Calculations on an additional N atom in a-Ta50N32O18 (not ZPE-corrected, lowest-energy site of one cell, surrounding Ta atoms at 1.98, 2.01, 2.10 and 2.16 Å) with RPBE on rescaled r2SCAN geometries (remark: not checked against measurements; a site's energy may be too low, if the glass itself settled; a most stable site has a host atom moved to another place, and a lower one may have been missed; a learned potential made the glass) yield a solution energy at the most stable site (per atom, from N2 gas) of -1.92 eV.

Calculations on the reaction O-H* + Hf(NMe2)4 → O-Hf(NMe2)3* + HNMe2 (first ligand exchange) on hydroxylated wurtzite ZnO (10-10) with terminal OH, bridging OH and H2O densities of 3.0, 3.0 and 3.0 nm⁻² respectively (A = 1.34 nm² per surface cell) with rev-vdW-DF2//r2SCAN+rVV10 (remark: r2SCAN+rVV10 missed its lab check on barriers; a barrierless path may exist) yield an activation barrier (from the adsorbed state) of -0.01 eV, a transition-state energy (relative to the separated reactants) of -1.19 eV and a reverse barrier (from the adsorbed products) of 0.17 eV.

With PBEsol ΔSCF on r2SCAN+rVV10 geometries, we obtain for a surface Rh atom (bonded to 9 Rh, and to C and Ru of the adsorbate; 0.2 Å above the adsorbate-free surface's top heavy atom) beside intact adsorbed Ru(EtCp)2 on bare Rh(111) (coverage 1.01 per nm²) (remark: its lab check passed, but had no case like this; partly dissociated, with a bond stretched by over 18%) a core-level Rh 3d5/2 binding energy (from the Fermi level, calibrated to one measured line) of 307.17 eV and a core-level Rh 3d5/2 binding-energy shift (relative to the substrate's own line) of -0.05 eV.

With HSE06 on r2SCAN geometries, we obtain for an O atom (bonded to 3 In and 1 Zn; 2.64 Å from the defect) at an O vacancy with one H 2.5 Å away (charge -1; as H on metal; the missing O was bonded to 2 In and 1 Ga; the metals nearest to the vacant site are In at 1.4 Å, Ga at 1.6 Å, In at 2.2 Å, In at 3.2 Å and In at 3.5 Å) in non-crystalline In–Ga–Zn oxide with [In]:[Ga]:[Zn] = 10:1:1 (remark: such values missed their lab check; a learned potential made the glass; metals trap two of the electrons, and in HSE06 such forms are almost never as stable as charge +1) a quadrupole coupling C_Q of ¹⁷O of 3.55 MHz.

With HSE06 ΔSCF on r2SCAN+rVV10 geometries, we obtain for an N atom (in C6H6N; bonded to H and C, and to 2 La of the surface) of the adsorbed product of the step OH* + aniline → NHPh* + H2O on hydroxylated h-La2O3(0001) with 10.0 OH nm⁻² (areal coverage of 0.83 per square nanometer) (remark: not checked against measurements; one of several forms of this termination; the surface is metastable, as it has a lower form; the product may have lower forms; a little less sure, as it converged slowly) a core-level N 1s binding-energy shift (relative to N bonded to 2 H and C in gaseous aniline) of -4.49 eV.

With PBEsol on HSE06 geometries, we obtain for a nearest-neighbor Fe_Ga–Li_Ga pair in wurtzite gallium nitride in P6_3mc, hexagonal (charge +1, spin 3, about Cs symmetry, nucleus: Ga with 4 N at 1.93 to 1.95 Å, 5.57 Å from the atom with the most spin, mean of 2 alike) (remark: may be spin-contaminated; not a gapped ground state in this method) a quadrupole coupling eQVzz/h of ⁶⁹Ga of 9.34 MHz and a net spin on the atom (in its Voronoi cell) of -0.002 electrons.

With r2SCAN+rVV10, we obtain for MoO2Cl2 on the pristine SrO-terminated (001) surface of tetragonal SrTiO3 (adsorbed without dissociation, 0.83/nm²) (remark: not checked against measurements; the real surface's reconstruction is left out) an adsorption energy (negative if bound) of -3.87 eV.

With r2SCAN+rVV10, we obtain for TiS3 (monolayer, freestanding) with Cl in place of one inner S atom (remark: depends on the cell's size; a carrier spreads over the cell; a lower bound, as the guest's own compounds aren't counted; not checked against measurements) a formation energy when neutral (Ti-rich, with Cl from Cl2 gas) of -2.07 eV and a formation energy when neutral (S-rich, with Cl from Cl2 gas) of -0.58 eV.